We ran PBEsol at r2SCAN's lattice on C on B's site next to a vacancy of B in BN [F-43m] (charge +1, Cs symmetry) and found that its average distance between the defect C atom and 3 neighboring N atoms is 1.490 Å.